PET-OMat-S (machine-learned potential) predicts that CInLuTi₂ (P4/mmm, no. 123) has a Voigt–Reuss–Hill shear modulus of 84.95 GPa, a Hill-averaged Young's modulus of 206.0 GPa, an elastic stiffness constant C11 of 261.0 GPa, an elastic stiffness constant C12 of 73.94 GPa, an elastic stiffness constant C13 of 41.50 GPa and an elastic stiffness constant C33 of 243.4 GPa.

MACE-MPA-0 (machine-learned potential) gives Al₂Sc₃Zn (P4/mmm, no. 123) a Voigt–Reuss–Hill shear modulus of 46.68 GPa, a Hill-averaged Young's modulus of 115.8 GPa, an elastic stiffness constant C11 of 104.2 GPa, an elastic stiffness constant C12 of 55.72 GPa, an elastic stiffness constant C13 of 62.05 GPa and an elastic stiffness constant C33 of 101.6 GPa.

MACE-MPA-0 (machine-learned potential) predicts that Li2PbGeTe3Se (Cm) has a Voigt–Reuss–Hill shear modulus of 7.83 GPa, a Hill-averaged Young's modulus of 20.46 GPa, a frequency of the highest optical mode at Γ in the computed cell of 293.2 1/cm, a ν_H of 0.307, a longitudinal acoustic velocity (polycrystalline average) of 2.326 km s⁻¹ and a speed of sound (shear waves, polycrystal) of 1.228 km s⁻¹.

PET-OMat-S (machine-learned potential) gives ScTa₂Zn₆ (P6/mmm, no. 191) a Voigt–Reuss–Hill shear modulus of 70.81 GPa, a Hill-averaged Young's modulus of 177.1 GPa, an elastic stiffness constant C11 of 220.9 GPa, an elastic stiffness constant C12 of 60.47 GPa, an elastic stiffness constant C13 of 77.05 GPa and an elastic stiffness constant C33 of 194.5 GPa.